Computed values

formula; space group; system; theory; remark; ΔE_f [eV]
Sr8BiSb5; I-4; neutral antimony vacancy (V(Sb)) (site 2 of 2), vs. pure elements, 28 atoms/cell; GGA-PBEsol; -; 0.75
Hf2Ru6C; Fm-3m; neutral ruthenium-on-hafnium antisite (Ru(Hf)), vs. pure elements, 36 atoms/cell; r²SCAN; -; 2.03
Zn8S5Se2Te; P3m1; neutral Se vacancy (site 1 of 2), 48-atom cell, from the pure elements; HSE; doubtful: it includes the strain energy of another functional's geometry; 3.64
Ca5Cu2In; Fmmm; neutral indium vacancy (V(In)), vs. pure elements, 32 atoms/cell; PET-OMat-S (machine-learned potential); -; 1.61
MgTiPd14; P4/mmm; neutral palladium vacancy (V(Pd)) (site 1 of 5), vs. pure elements, 32 atoms/cell; LAK; doubtful: it includes the strain energy of another functional's geometry; 0.71
Pt3Pd13; Amm2; neutral platinum-on-palladium antisite (Pt(Pd)) (site 7 of 7), 32-atom host supercell, Pt-rich regime; GGA-PBEsol; -; -0.07
BaCuZnAl; R3m; neutral Zn-on-Cu antisite, 32-atom cell, from the pure elements; r2SCAN+D3(BJ); -; 0.01
CoPtNi2Al4; I4/mmm; neutral Al vacancy, 32-atom cell, from the pure elements; PET-OMat-S (machine-learned potential); -; 2.03
Mg2Cd2ZnTe5; Cm; neutral cadmium vacancy (V(Cd)) (site 2 of 2), vs. pure elements, 40 atoms/cell; r2SCAN+D3(BJ)+SOC; doubtful: it includes the strain energy of another functional's geometry; 2.76
Mg2Sc3Ag3; P-1; neutral Ag-on-Mg antisite, 32-atom cell, from the pure elements; r²SCAN; -; -0.18
TaMo4Si3; C2/c; neutral molybdenum-on-silicon antisite (Mo(Si)) (next to 8 Mo and 2 Si), vs. pure elements, 32 atoms/cell; GGA-PBEsol; -; 2.88
TaTi2Sn2Se10; P3m1; neutral tin vacancy (V(Sn)) (site 1 of 2), vs. pure elements, 45 atoms/cell; rVV10; -; 3.22